Calculated properties

1. gaseous TiCp, name: (cyclopentadienyl)titanium: binary-encounter-Bethe (BEB) theory on G0W0 levels//ωB97X-D3(BJ) (remark: not checked against measurements; a ground state's spin is unsure) total electron-impact ionization cross section at 50 eV 16.4 Å², total electron-impact ionization cross section at 70 eV 16.9 Å², total electron-impact ionization cross section at 100 eV 16.1 Å², total electron-impact ionization cross section at 200 eV 12.6 Å², total electron-impact ionization cross section at 500 eV 7.38 Å², total electron-impact ionization cross section at 1000 eV 4.47 Å²
2. aqueous GaF2(H2O)-OGa(OH)2(H2O) + HF + H3O⁺ reaction (Ga–O cleavage, Ga2O3 cluster model), etchant conc. 1 M, its parts pre-associated, 3 added explicit waters, alternate to the lowest path located, metal takes up the entering group first: ωB97M-V/C-PCM//B3LYP-D4 (remark: this method missed its lab check; the metal has fewer neighbors than in many solids, so may react far more easily than its film; the metal may hold too few waters; ωB97M-V's barriers on metals are below measured ones; forms with a further bridge, which can be much lower, were left out) Gibbs energy barrier at 25 °C (largest rise from the reactants or any minimum reached first) 50.7 kJ/mol
3. amorphous In-Ga-Zn-O (In:Ga:Zn = 2:3:1), O atom (neighbours Ga at 1.80 Å (which has 4 O), In at 2.09 Å (5 O), In at 2.15 Å (5 O); 3.24 Å from the defect) at an O vacancy (charge +2; the missing O was bonded to 2 Ga and 1 Zn; nearest metals Ga at 1.7 Å, Ga at 2.3 Å, Zn at 2.5 Å, Ga at 3.4 Å and Zn at 3.7 Å): r2SCAN ΔSCF (remark: not checked against measurements; a learned potential made the glass; includes a lasting rearrangement of the glass; without the cell's charged background, about 0.2 eV higher per unit of positive charge) core-level O 1s binding-energy shift (relative to its element's mean in the defect-free film) 0.11 eV
4. HfO2 (#29), In atom occupying a Hf lattice site (InHf), charge +1, spin 1, about C1 symmetry, nucleus: O with 2 Hf at 2.03 to 2.14 Å, 1 O at 2.34 Å and 1 In at 2.44 Å, 2.97 Å from the atom with the most spin: PBEsol on HSE06 geometries (remark: a lower, rearranged state exists; the electron may be partly the host's own) isotropic ¹⁷O hyperfine coupling a -11.1 MHz, axial ¹⁷O hyperfine coupling b (A∥ = a + 2b) -32.4 MHz, quadrupole coupling eQVzz/h of ¹⁷O -7.07 MHz, net spin on the atom (in its Voronoi cell) 0.432 electrons
5. zinc-blende InP (F-43m), F on P's site, neutral, F relaxed off the site, like an interstitial beside a vacancy: HSE06 (partly with r2SCAN force constants) + T-matrix (remark: not checked against measurements; rough, as an atom is too loosely held to be harmonic) lowest resonant phonon-scattering frequency (sharp or broad, from the scattering phase shifts) 1.4 THz
6. wurtzite ZnO, complex of H in an interstitial position and a Sn atom occupying a Zn lattice site (H_i–Sn_Zn), M_tot = 1 μ_B at q = +2, M_tot = 0 μ_B at q = +1: DD-r2SCAN + one-dimensional multiphonon theory with HSE06 coupling (remark: one charge is never the lowest (negative U); the pair isn't bound at some charges; such values missed their lab check badly, and real capture can be far faster) direct multiphonon capture cross-section at 300 K (hole capture at charge +1) 6.9e-19 cm²
7. bare Pt(111) surface, reaction Pt(MeCp)Me3 → C9H15Pt* + H* (dissociative adsorption), lateral cell area of 1.07 nm²: r2SCAN+rVV10 (remark: its electronic state is in doubt) H-C distance at the transition state (a bond that the reaction breaks) 1.43 Å, lower bound on the transition state's imaginary frequency 882 cm-1
8. zinc-blende GaAs (#216), complex of a Ga vacancy and a S atom occupying an As lattice site (VGa–SAs), charge -2, atom: As with 3 Ga at 2.42 to 2.43 Å, 2.2 Å from the defect: PBEsol ΔSCF on r2SCAN geometries (remark: such values missed their lab check; one k-point can split like atoms by about 0.3 eV) core-level As 3d binding-energy shift (relative to the perfect crystal) -1.03 eV
9. ordered Hf0.5Zr0.5O2 (#7), complex of a Ta atom occupying a Hf lattice site and a La atom occupying a Zr lattice site (TaHf–LaZr), polar orthorhombic phase, Hf and Zr in alternate (001) planes, charge -1, spin 1/2, about C1 symmetry, nucleus: Zr with 7 O at 2.04 to 2.26 Å, 3.45 Å from the atom with the most spin: DD-PBE0 on HSE06 geometries (remark: hardly checked against measurements for such a metal; the isotropic part lacks core polarization) axial ⁹¹Zr hyperfine coupling b (A∥ = a + 2b) -0.43 MHz
10. gaseous GaBr3(SMe2), name: tribromo(dimethyl sulfide)gallium: binary-encounter-Bethe (BEB) theory on G0W0 levels//ωB97X-D3(BJ) (remark: not checked against measurements) electron energy at the peak of the ionization cross section 65 eV
11. the reaction COOH* → CO* + OH* on Al/Ru-terminated RuAl(110): harmonic transition-state theory on RPBE//rev-vdW-DF2 (remark: the saddle is mainly another motion than the bond's breaking) log10 of the forward rate constant in s⁻¹ (200 °C) 7.5, log10 of the forward rate constant in s⁻¹ (300 °C) 8.4, log10 of the forward rate constant in s⁻¹ (400 °C) 9.0, log10 of the backward rate constant in s⁻¹ (300 °C, per site at unit coverages) -4.0
12. otherwise hydrogen-covered silicon (110) face, band of the Ge-Cl stretch of Cl bonded to Ge (one mode per cell) at the reacting site after the step SiH2Cl2(g) → SiH2Cl* + Cl* (at two bonded surface atoms (bare Ge and bare Ge)), A_cell = 1.3 nm²: rev-vdW-DF2 (remark: the product may have lower forms; less sure, as it couples to atoms that were held) harmonic wavenumber 347 cm-1
13. C (Fd-3m), Ir on C's site, net spin 1 μB at charge 0 and 0 μB at charge -1: DFT (r2SCAN) (remark: this method missed its lab check) transition level above valence band (0/-1) 3.86 eV, transition level below conduction band (0/-1) 0.50 eV
14. amorphous InGaZnO4, O atom (bonded to 4 Zn; 2.74 Å from the defect) at an O vacancy holding one H (charge -1; as H on metal; the missing O was bonded to 3 In and 1 Zn; nearest metals In at 2.1 Å, In at 2.1 Å, In at 2.4 Å, Zn at 2.4 Å and Zn at 3.0 Å): LAK on r2SCAN geometries (remark: such values missed their lab check; a learned potential made the glass; it may ionize in a larger cell; metals trap two of the electrons, and in HSE06 such forms are almost never as stable as charge +1) quadrupole coupling C_Q of ¹⁷O 3.40 MHz
15. ferroelectric Pca21-phase ZrO2 with uncompensated V_O (1.56% of O sites), sharing the in-plane lattice of the polar phase's (001) film at 0% biaxial strain, in the orientation where its own energy is lowest, Zr32O63 computational cell: DFT-LDA (remark: not checked against measurements) calculated band gap (counting any defect levels) 1.32 eV
16. pristine In0.5Ga0.5As(110), O atom (bonded to H and C, and to Ga of the surface) of intact adsorbed MeOH, adsorbed at an areal density of 0.69/nm²: r2SCAN+rVV10 (remark: the alloy is an ordered stand-in) bond length O-H 0.98 Å, bond length O-C 1.44 Å, bond length O-Ga (to the surface) 2.10 Å, height above the adsorbate-free surface's top heavy atom 1.0 Å
17. fivefold site on the (01-12) surface of GaF3, reaction Ga(Me2amd)3* → Ga vacancy + Ga(Me2amd)3(g) (Me2amd = N,N'-dimethylacetamidinate) at a top Ga atom (originally bonded to 5 F), A = 2.01 nm² per surface cell: rev-vdW-DF2//r2SCAN+rVV10 (remark: not checked against measurements; a state may be metastable) desorption energy of the etch product 3.66 eV
18. the reaction SiH3CH3* → CH3* + SiH3* on Ni-terminated δ-Ni2Si(100) (axes b < a < c) precovered with 13.4 Si per nm², 1.05 nm² cell: RPBE//rev-vdW-DF2 (remark: the surface itself rearranges) reverse activation barrier from the separately adsorbed products 3.03 eV, energy of the transition state relative to the gas-phase reactant 1.89 eV
19. O at a subsurface interstitial site of Ru(10-11), 1.5 × 10¹⁴ O atoms/cm², most stable position in the 2.15–4.3 Å depth range: RPBE on rescaled rev-vdW-DF2 geometries (remark: the same calculation in rev-vdW-DF2 missed its lab check on pure metals) absorption energy (O taken from gaseous H2O minus H2, negative if exothermic) 3.81 eV, energy relative to O on the surface 4.10 eV
20. the reaction Ir(EtCp)(CO)2* → Ir(EtCp)(CO)* + CO* on Ir(111) precovered with 5.6 CO per nm², 1.61 nm² cell: RPBE//rev-vdW-DF2 (remark: it binds differently on the clean surface) energy of the transition state less that on the clean surface, both relative to the gas 2.07 eV
21. SiO2/4H-SiC (polar faces), C vacancy (charge 0; 1.3 Å into the 4H-SiC from the interface at the Si face (0001) of 4H-SiC; nearest its centre are O at 1.1 Å, Si at 1.8 Å and Si at 1.9 Å) in a stack: PBEsol on HSE06 geometries (remark: atoms' shifts narrowly missed their lab check; one small model of the interface; atoms move off their sites) initial-state Si 2p binding-energy shift caused by the defect (one atom 3.6 Å from the defect's centre) 0.07 eV
22. hydroxylated anatase TiO2(001) slab with 4.7 terminally bound OH per nm² of surface, C atom (in C7H18NSi, which has no bond to the surface; bonded to 3 H and Si; C-Si 1.85 Å; one of 2 alike) of reacted trimethyl(pyrrolidino)silane (turned into C7H18NSi (with H from the slab, with no bond to the surface)), adsorbed at an areal density of 0.78/nm²: r2SCAN ΔSCF on r2SCAN+rVV10 geometries (remark: not checked against measurements; the real surface's full reconstruction is left out; other products may be lower) core-level C 1s binding-energy shift (relative to C bonded to 3 H and Si in gaseous SiMe3(NC4H8)) 0.78 eV, initial-state part of the C 1s shift (relative to C bonded to 3 H and Si in gaseous SiMe3(NC4H8)) 1.69 eV, final-state (screening) part of the C 1s shift (relative to C bonded to 3 H and Si in gaseous SiMe3(NC4H8)) -0.91 eV
23. bare Mo(110) surface, band of the C-H stretch of CH3 bonded to three Mo (one mode per cell) at the reacting site after the step GaMe3 → GaMe2* + Me*, A_cell = 1.1 nm²: rev-vdW-DF2 (remark: not checked against measurements; the product may have lower forms) infrared intensity (per cell, field normal to the surface) 0.1 km/mol
24. amorphous In2O3, O atom (neighbours In at 2.06 Å (which has 5 O), In at 2.07 Å (5 O), In at 2.07 Å (6 O); 2.51 Å from the defect) at an O vacancy (charge 0; the missing O was bonded to 4 In; nearest metals In at 1.9 Å, In at 2.0 Å, In at 2.4 Å, In at 2.5 Å and In at 3.6 Å), 1 eV broadening, energy scale calibrated to ZnO's measured peak: LAK with a full core hole on r2SCAN geometries (remark: such values missed their lab check; a learned potential made the glass; it may ionize in a larger cell) onset of the O K-edge absorption (where the cross-section reaches 0.25 Mb) 531.24 eV, centroid of the O K-edge absorption (over 528 to 548 eV) 538.28 eV, peak energy of the O K-edge absorption (1st of 4 peaks) 532.5 eV, peak energy of the O K-edge absorption (2nd of 4 peaks) 536.5 eV, peak energy of the O K-edge absorption (3rd of 4 peaks) 539.4 eV, peak energy of the O K-edge absorption (4th of 4 peaks) 543.3 eV
25. HCO adsorbate on Rh(111) with an existing adlayer of 1.9 C5H4Me per nm², lateral cell area: 1.57 nm²: rev-vdW-DF2 net Bader charge on the adsorbate -0.47 e, work function change on adsorption 0.05 eV, highest harmonic wavenumber of the adsorbate 2825 cm-1
26. bare m-ZrO2(-111) surface, Cl atom (bonded to 2 Zr of the surface) of reacted SiMeCl3 (split into CH3Cl2Si (on O and Zr) and Cl (on Zr)), adsorbed at an areal density of 0.75/nm²: HSE06 ΔSCF on r2SCAN+rVV10 geometries (remark: not checked against measurements; other products may be lower) core-level Cl 2p3/2 binding-energy shift (relative to Cl bonded to Si in gaseous SiMeCl3) -2.91 eV
27. uncovered (0001) surface of the hexagonal phase of La2O3, ordered monolayer of the sulfonic acid C18H38O3S (R-SO3H → RSO3* + H*, R = octadecyl, H* on a surface anion), 2.99 molecules/nm², 2 per cell: r2SCAN+rVV10 on rev-vdW-DF2 geometries (remark: this kind of calculation missed its lab check; such changes were mostly too negative; includes a rearrangement of the surface) change in work function on coating (the step in the vacuum level, with no band bending) -0.82 eV
28. gaseous BH3(SMe2), name: (dimethyl sulfide)trihydridoboron: G0W0@ωB97X-D3(BJ)//ωB97X-D3(BJ) binding energy of occupied level 1 (counted from the highest, with levels of like energy grouped) 10.4 eV, binding energy of occupied level 2 (counted from the highest, with levels of like energy grouped) 11.0 eV, binding energy of occupied level 3 (counted from the highest, with levels of like energy grouped) 11.0 eV, binding energy of occupied level 4 (counted from the highest, with levels of like energy grouped) 12.7 eV, binding energy of occupied level 5 (counted from the highest, with levels of like energy grouped) 13.9 eV, binding energy of occupied level 6 (counted from the highest, with levels of like energy grouped) 15.2 eV
29. MgO (#225), Nb atom occupying a Mg lattice site (NbMg), charge +2, spin 1/2, about D4h symmetry: hybrid DFT (HSE06) net spin on all the Mg atoms 0.02 electrons, net spin on all the Nb atoms 0.76 electrons, net spin on all the O atoms 0.22 electrons
30. WC (#187), vacancy-mediated migration of Cd, substitutional on the W site, paired with V_W: DFT (r2SCAN) (remark: not checked against measurements) solute-vacancy binding energy (positive if they attract) 1.00 eV
31. 4H-SiC (P63mc), B on C's site next to interstitial F, 4H polytype, charge +2, Cs symmetry, atom: the defect's F, with 1 B and 2 Si as neighbours: DFT (r2SCAN) on-site force constant (stiffest axis, with all other atoms held) 29.7 eV/Å², on-site force constant (middle axis, with all other atoms held) 7.09 eV/Å², on-site force constant (softest axis, with all other atoms held) 4.82 eV/Å²
32. 5-layer MoSe2 multilayer stacked AbA BcB CaC AbA CaC from the bottom up, stacking listed bottom to top, anions in uppercase: HSE06 on r2SCAN+rVV10 geometries (remark: not checked against measurements) valence band maximum relative to the vacuum above (at Γ) -5.418 eV, share of the valence band maximum on layer 1 from the bottom 1 %, share of the valence band maximum on layer 2 from the bottom 11 %, share of the valence band maximum on layer 3 from the bottom 36 %, share of the valence band maximum on layer 4 from the bottom 42 %, share of the valence band maximum on layer 5 from the bottom 10 %